Computed values

Calculations on GeS2 (space group P3121) (-1.5% biaxial strain in the (0001) plane) with DFT (PBEsol) (remark: without LO-TO splitting) yield a highest phonon wavenumber at q = 0 (without LO–TO splitting) of 397 cm^-1. With BEEF-vdW, we obtain for TiPt2Se5Te (space group Cm) (at 1.5 GPa) a computed band gap E_g of 0.00 eV. Calculations on Ti2W7 (space group P-3m1) with r2SCAN-L yield a near-Fermi-level density of states (DOS, window half-width ≈ 0.2 eV) of 0.773 states/eV per atom. Calculations on AgBaAs (space group P-6m2) with optB88-vdW yield a C33 of 83.76 GPa, a C44 of 23.52 GPa, a Hill-averaged Poisson ratio of 0.257, a v_L (polycrystal) of 3.829 km/s, a shear sound speed (polycrystalline) of 2.190 km/s and a Debye temperature Θ_D from the average sound velocity of 238.2 K. With r2SCANh, we obtain for ZrS2 (space group R-3m) a computed E_g^dir of 2.473 eV. Calculations on YScIn2N4 (space group P4/mmm) (+3.6% equibiaxial strain in (001)) with DFT (r2SCAN) (remark: doubtful) yield a lowest zone-center optical phonon frequency (negative if imaginary) of -168.4 cm^-1. Experimentally, CdF2 (Fm-3m) has a formation enthalpy of -700.4 kJ/mol (C1 (fluorite), 298.15 K). Calculations on fluorite CdF2 (space group Fm-3m) with rev-vdW-DF2 yield a formation energy from the elements of -2.27 eV per atom. With vdW-DF-C09, we obtain for ScBiSb2Se2Te4 (space group Pm) a computed band gap E_g of 0.62 eV.